Calculated properties

binary-encounter-Bethe (BEB) theory on G0W0 levels//ωB97X-D3(BJ) gives gaseous SiClI (name: chloroiodosilylene) (remark: not checked against measurements) an electron energy at which the ionization cross section peaks of 56 eV.
binary-encounter-Bethe (BEB) theory on G0W0 levels//ωB97X-D3(BJ) gives gaseous SiMe2 (name: dimethylsilicon) (remark: not checked against measurements) an electron energy at which the ionization cross section peaks of 62 eV.
binary-encounter-Bethe (BEB) theory on G0W0 levels//ωB97X-D3(BJ) gives gaseous SbH(iPr)2 (name: hydridodiisopropylantimony) (remark: not checked against measurements) an electron energy at which the ionization cross section peaks of 66 eV.
binary-encounter-Bethe (BEB) theory on G0W0 levels//ωB97X-D3(BJ) gives gaseous InCp3 (name: tris(cyclopentadienyl)indium) (remark: not checked against measurements) an electron energy at which the ionization cross section peaks of 70 eV.